DFT results

Within HSE06+D3(BJ)//r²SCAN+rVV10, the Pd_4 cluster on a 1T-PtSe2 monolayer (lowest-lying isomer found, unreacted with the support) (remark: the same calculation in r2SCAN+rVV10 missed its lab check; rests on an intact structure that is metastable against reacting with the surface) is found to have an energy to split into adsorbed clusters of 2 and 2 atoms of 0.68 eV.